Simulation summary

Task: estimate the DFT-PBEsol result for a Ni-on-In substitution in c-In$_2$O$_3$ (S$_6$ In site, charge state -1, 2 unpaired e⁻).
Answer: on-site force constant of Ni (softest direction) 7.4 eV/Å², on-site force constant of Ni (intermediate direction) 10.1 eV/Å² and on-site force constant of Ni (stiffest direction) 10.1 eV/Å²